crystal; system; functional; remark; ¹⁷⁷Hf Fermi contact hyperfine interaction [MHz]; ¹⁷⁷Hf anisotropic hyperfine parameter b (A∥ = a + 2b) [MHz]
monoclinic hafnia; tungsten dopant on a hafnium site adjacent to a sulfur dopant on an oxygen site (W_Hf–S_O), charge +1, spin 1/2, on the O site with 4 Hf at a mean 2.20 Å, about C1 symmetry, nucleus: Hf with 7 O at 2.05 to 2.24 Å, 3.42 Å from the atom with the most spin; PBEsol on HSE06 geometries; "hardly checked against measurements for such a metal; the isotropic part lacks core polarization"; 26.8; 1.01